First-principles data

With r²SCAN+rVV10, we obtain for tetragonal Sn2GaSb (I-42d) an elongation of the equilibrium shape of 1, a flatness of the equilibrium shape of 1.02, a mean surface energy of the equilibrium shape of 0.653 J/m², a formation energy of a 5 nm particle of 0.145 eV per atom and a sphericity of the equilibrium shape of 0.94. With r²SCAN+rVV10, we obtain for orthorhombic La4GeTe3 (Cmmm) an elongation of the equilibrium shape of 1.01, a flatness of the equilibrium shape of 1.01, a share of the equilibrium shape on its main form of face of 66 %, a mean surface energy of the equilibrium shape of 0.66 J/m², a formation energy of a 5 nm particle of -1.504 eV per atom and a sphericity of the equilibrium shape of 0.81. Calculations on monoclinic Bi2La5O12 (C2/m) with DFT-r2SCAN yield an elongation of the equilibrium shape of 1.25, a flatness of the equilibrium shape of 1.181, a share of the equilibrium shape on its main form of face of 22 %, a mean surface energy of the equilibrium shape of 0.61 J/m², a formation energy of a 5 nm particle of -2.711 eV per atom and a sphericity of the equilibrium shape of 0.92. Calculations on monoclinic Hf5ScN3 (C2/m) with DFT-r2SCAN yield an elongation of the equilibrium shape of 1.02, a flatness of the equilibrium shape of 1.033, a mean surface energy of the equilibrium shape of 2.11 J/m², a formation energy of a 5 nm particle of -1.088 eV per atom and a sphericity of the equilibrium shape of 0.94.